Calculated properties

DFT-r2SCAN gives PuNd$_2$Ca$_3$N$_6$ (C2/m, No. 12) an electron m* (∥ b) of 4.7 m₀, a conduction-band effective mass at 2° from [10$\bar{1}$] of 5.2 m₀ and a conduction-band effective mass at 2° from [101] of 14 m₀.
r2SCAN+rVV10 gives C$_{14}$H$_{17}$FN$_2$O$_2$S (P2$_1$, No. 4) an electron m* (∥ b) of 3.6 m₀ and a m$_e$*[100] of 7.2 m₀.
DFT-r2SCAN gives LaCN$_2$Cl (P2$_1$/m, No. 11) an electron effective mass at 9° from the a axis of 1.6 m₀, an electron effective mass in a direction tilted 9 degrees from the perpendicular to the ab plane of 3.0 m₀ and an electron m* (∥ b) of 9.3 m₀.
r2SCAN+rVV10 predicts that AuSH (Aem2) has a m$_e$*[100] of 0.47 m₀, an electron effective mass along c of 0.52 m₀ and an electron m* (∥ b) of 0.54 m₀.